r²SCAN gives the Mössbauer signal from 99Ru nuclei in Ba3MnRu2O9 (space group P-3m1, No. 164) an isomeric shift of ruthenium referred to Ru metal of -0.03 mm/s, a ruthenium nuclear quadrupole coupling e²Qq of -0.04 mm/s, a Vzz(Ru) of -0.52 ×10²¹ V/m² and an EFG asymmetry parameter η at the Ru site of 0.00.

r²SCAN gives the 99Ru Mössbauer spectrum of Ni3Ru2Ir4 (space group C2/m) an isomeric shift of ruthenium referred to Ru metal of -0.12 mm/s, a ruthenium nuclear quadrupole coupling e²Qq of 0.21 mm/s, a Vzz(Ru) of 2.66 ×10²¹ V/m² and an EFG asymmetry parameter η at the Ru site of 0.92.

r²SCAN predicts that the Mössbauer signal from 99Ru nuclei in CuRuTaO6 (space group Pc, No. 7) has an isomeric shift of ruthenium referred to Ru metal of 0.00 mm/s, a ruthenium nuclear quadrupole coupling e²Qq of -0.33 mm/s, a Vzz(Ru) of -4.21 ×10²¹ V/m² and an EFG asymmetry parameter η at the Ru site of 0.64.

r²SCAN gives the Mössbauer signal from 99Ru nuclei in Y2RuZn3 (space group R-3m, No. 166) an isomeric shift of ruthenium referred to Ru metal of -0.30 mm/s, a ruthenium nuclear quadrupole coupling e²Qq of 0.11 mm/s, a Vzz(Ru) of 1.48 ×10²¹ V/m² and an EFG asymmetry parameter η at the Ru site of 0.00.

r²SCAN predicts that the Mössbauer signal from 99Ru nuclei in ZrRuIn5 (space group P4/mmm, No. 123) has an isomeric shift of ruthenium referred to Ru metal of -0.66 mm/s, a ruthenium nuclear quadrupole coupling e²Qq of 0.15 mm/s, a Vzz(Ru) of 1.92 ×10²¹ V/m² and an EFG asymmetry parameter η at the Ru site of 0.00.

r²SCAN predicts that the Mössbauer signal from 99Ru nuclei in La4RuAg2 (space group C2/m, No. 12) has an isomeric shift of ruthenium referred to Ru metal of 0.28 mm/s, a ruthenium nuclear quadrupole coupling e²Qq of 0.86 mm/s, a Vzz(Ru) of 11.1 ×10²¹ V/m² and an EFG asymmetry parameter η at the Ru site of 0.60.

r²SCAN gives the Mössbauer signal from 99Ru nuclei in MgNiRuGa (space group Pmmm, No. 47) an isomeric shift of ruthenium referred to Ru metal of -0.53 mm/s, a ruthenium nuclear quadrupole coupling e²Qq of 0.19 mm/s, a Vzz(Ru) of 2.49 ×10²¹ V/m² and an EFG asymmetry parameter η at the Ru site of 0.41.

r²SCAN predicts that the Mössbauer signal from 99Ru nuclei in Nb5RuPt4 (space group P4/mmm, No. 123) has an isomeric shift of ruthenium referred to Ru metal of 0.12 mm/s, a ruthenium nuclear quadrupole coupling e²Qq of 0.46 mm/s, a Vzz(Ru) of 5.89 ×10²¹ V/m² and an EFG asymmetry parameter η at the Ru site of 0.00.

r²SCAN predicts that the Mössbauer signal from 99Ru nuclei in Hf2RuB2 (space group P4/mbm, No. 127) has an isomeric shift of ruthenium referred to Ru metal of -0.06 mm/s, a ruthenium nuclear quadrupole coupling e²Qq of 0.76 mm/s, a Vzz(Ru) of 9.80 ×10²¹ V/m² and an EFG asymmetry parameter η at the Ru site of 0.00.

r²SCAN predicts that the Mössbauer signal from 99Ru nuclei in DyRu2Si2 (space group I4/mmm, No. 139) has an isomeric shift of ruthenium referred to Ru metal of -0.28 mm/s, a ruthenium nuclear quadrupole coupling e²Qq of 0.48 mm/s, a Vzz(Ru) of 6.14 ×10²¹ V/m² and an EFG asymmetry parameter η at the Ru site of 0.00.

r²SCAN predicts that the Mössbauer signal from 99Ru nuclei in URuSb2 (space group P4/nmm, No. 129) has an isomeric shift of ruthenium referred to Ru metal of -0.51 mm/s, a ruthenium nuclear quadrupole coupling e²Qq of -0.27 mm/s, a Vzz(Ru) of -3.43 ×10²¹ V/m² and an EFG asymmetry parameter η at the Ru site of 0.00.

r²SCAN gives the Mössbauer signal from 99Ru nuclei in Sc2RuCu (space group P4/mmm, No. 123) an isomeric shift of ruthenium referred to Ru metal of -0.02 mm/s, a ruthenium nuclear quadrupole coupling e²Qq of 0.48 mm/s, a Vzz(Ru) of 6.15 ×10²¹ V/m² and an EFG asymmetry parameter η at the Ru site of 0.00.

r²SCAN predicts that the Mössbauer signal from 99Ru nuclei in CeRu3Si2 (space group P6/mmm, No. 191) has an isomeric shift of ruthenium referred to Ru metal of -0.31 mm/s, a ruthenium nuclear quadrupole coupling e²Qq of 0.68 mm/s, a Vzz(Ru) of 8.78 ×10²¹ V/m² and an EFG asymmetry parameter η at the Ru site of 0.22.

r²SCAN gives the Mössbauer signal from 99Ru nuclei in CaRuBN (space group P4/nmm, No. 129) an isomeric shift of ruthenium referred to Ru metal of -0.02 mm/s, a ruthenium nuclear quadrupole coupling e²Qq of -0.09 mm/s, a Vzz(Ru) of -1.16 ×10²¹ V/m² and an EFG asymmetry parameter η at the Ru site of 0.00.

r²SCAN gives the 99Ru Mössbauer spectrum of Y3Ru4Ge13 (space group Pm-3n) an isomeric shift of ruthenium referred to Ru metal of -0.35 mm/s, a ruthenium nuclear quadrupole coupling e²Qq of 0.21 mm/s, a Vzz(Ru) of 2.67 ×10²¹ V/m² and an EFG asymmetry parameter η at the Ru site of 0.00.

r²SCAN predicts that the Mössbauer signal from 99Ru nuclei in ScZrNiRu (space group F-43m, No. 216) has an isomeric shift of ruthenium referred to Ru metal of 0.19 mm/s, a ruthenium nuclear quadrupole coupling e²Qq of -0.01 mm/s, a Vzz(Ru) of -0.182 ×10²¹ V/m² and an EFG asymmetry parameter η at the Ru site of 0.00.